DFT results

β-Si3N4(0001) (6.0 NH2/nm², 6.0 NH/nm²), intact adsorbed InMe3, areal coverage of 0.67 per square nanometer | r2SCAN on r2SCAN+rVV10 geometries | change in vacuum level on adsorption (after minus before): 0.84 eV
Si(100)-(2×1) with two H atoms per dimer, one at each end, reacted SiCl2 (inserted into a surface Si-Si bond), areal coverage of 0.85 per square nanometer | r2SCAN on r2SCAN+rVV10 geometries (remark: other products may be lower) | change in vacuum level on adsorption (after minus before): 0.28 eV
hydroxylated monoclinic HfO2(-111) surface (2.3 terminal OH/nm², 2.3 bridging OH/nm²), intact adsorbed CoCp(CO)2, areal coverage of 0.76 per square nanometer | r2SCAN on r2SCAN+rVV10 geometries (remark: a bond of the surface opens) | change in vacuum level on adsorption (after minus before): -0.46 eV
amorphous SiO2 with 4.1 OH groups/nm², adsorbed product of the step O-H* + SiMe3(OMe) → O-SiMe2(OMe)* + CH4, areal coverage of 0.69 per square nanometer | r2SCAN on r2SCAN+rVV10 geometries (remark: one small patch, and a learned potential made the glass; the surface is metastable, as it has a lower form; the product may have lower forms) | change in vacuum level on adsorption (after minus before): -0.19 eV
amorphous Al2O3 with 7.2 OH per nm², intact adsorbed Si(nPr)Cl3, coverage 0.90 per nm² | r2SCAN on r2SCAN+rVV10 geometries (remark: one small patch, and a learned potential made the glass; the surface is metastable, as it has a lower form; at best metastable, as a reacted form is lower; a bond of the surface opens) | change in vacuum level on adsorption (after minus before): 0.35 eV
bare non-crystalline InGaZnO4, adsorbed product of the step AlMe2* → AlMe* + Me* (earlier: AlMe3 monomer dissociates at its bond to Me), areal coverage of 0.86 per square nanometer | r2SCAN on r2SCAN+rVV10 geometries (remark: one small patch, and a learned potential made the glass; the product may have lower forms) | change in vacuum level on adsorption (after minus before): -0.49 eV
hydroxylated m-ZrO2(-111) at a bridging OH coverage of 4.5 nm⁻², intact adsorbed HfCl4, areal coverage of 0.75 per square nanometer | r2SCAN on r2SCAN+rVV10 geometries (remark: a bond of the surface opens) | change in vacuum level on adsorption (after minus before): 1.13 eV